Simulation summary

Compound, Case, Theory, Remark, Result
free-standing (110) slab of polar orthorhombic (Pca21) ZrO2 with 8 cation layers, "polar axis ∥ c, double-sided H2O adsorption at 2 per 37 Å² per face", r²SCAN+rVV10, not checked against measurements, "spacing between cation layers 1 and 2 (counted from the surface, mean of both faces) 1.603 Å; spacing between cation layers 2 and 3 (counted from the surface, mean of both faces) 2.038 Å; spacing between cation layers 3 and 4 (counted from the surface, mean of both faces) 1.617 Å; spacing between cation layers 4 and 5 (counted from the surface, mean of both faces) 2.042 Å"
free-standing (100) slab of polar orthorhombic (Pca21) Hf0.5Zr0.5O2 with 6 cation layers, "P along c, Hf and Zr ordered on alternate planes, Cl substituted for 1 O per 26 Å² on each face, 2 Cl per O removed", r²SCAN+rVV10, not checked against measurements, spacing between cation layers 1 and 2 (counted from the polarization's positive face) 2.577 Å; spacing between cation layers 2 and 3 (counted from the polarization's positive face) 2.620 Å; spacing between cation layers 3 and 4 (counted from the polarization's positive face) 2.618 Å; spacing between cation layers 4 and 5 (counted from the polarization's positive face) 2.621 Å; spacing between cation layers 5 and 6 (counted from the polarization's positive face) 2.589 Å